{"formula": "PbAgPtMn", "sg": "P-43m", "xc": "GGA-PBEsol", "net magnetization [Bohr magnetons per atom]": 1.08}